gaseous CoBr3, name: cobalt tribromide by binary-encounter-Bethe (BEB) theory on G0W0 levels//ωB97X-D3(BJ) (remark: not checked against measurements) → peak total electron-impact ionization cross section 15.3 Å², electron energy at the peak of the ionization cross section 68 eV
gaseous ZrF4(PMe3), name: tetrafluoro(trimethylphosphine)zirconium by binary-encounter-Bethe (BEB) theory on G0W0 levels//ωB97X-D3(BJ) (remark: not checked against measurements) → peak total electron-impact ionization cross section 20.9 Å², electron energy at the peak of the ionization cross section 88 eV
gaseous SH(NEtMe), name: (ethylmethylamido)hydridosulfur by binary-encounter-Bethe (BEB) theory on Hartree-Fock orbitals with an ωB97M-V threshold (remark: this method missed its lab check) → peak total electron-impact ionization cross section 14.2 Å²
gaseous Te(OH)2, name: dihydroxotellurium by binary-encounter-Bethe (BEB) theory on Hartree-Fock orbitals with an ωB97M-V threshold (remark: this method missed its lab check) → peak total electron-impact ionization cross section 8.00 Å²